First-principles data

Within r2SCAN meta-GGA, GaAl<sub>3</sub>P<sub>2</sub>As<sub>2</sub> (Amm2) (at p = 6 GPa) is found to have a computed band gap of 1.45 eV. cubic perovskite BaMoO<sub>3</sub> (+1.2% isotropic strain within the (001) plane) was studied in r2SCAN meta-GGA, where its volume equals 13.4 Å³/atom. bromellite (BeO) (-0.75% axial strain in the [0001] direction) was studied in r2SCAN meta-GGA, where its energy relative to the unstrained cell equals 0.639 meV/atom and its uniaxial stress, positive in tension equals -3.542 GPa. Sr<sub>2</sub>AlBiO<sub>6</sub> (I4/m) was studied in HSE06 hybrid DFT, where its formation energy equals -2.27 eV/atom. Within GGA-PBEsol, Sr6SeTe5 (C2/m) is found to have a formation energy of -1.79 eV/atom. rock-salt SrO (+0.75% axial strain in the [001] direction) was studied in GGA-PBEsol, where its lowest optical phonon at the zone centre (negative if imaginary) equals 186.1 cm⁻¹. Within HSE06+D3(BJ), InGaS2Se (Cmc21) (-1.5% uniaxial strain along [010]) is found to have a computed band gap of 2.38 eV. MgHgS<sub>2</sub> (Pmc2<sub>1</sub>) was studied in r2SCAN meta-GGA, where its hole mass (harmonic mean over directions) equals 0.567 m_e.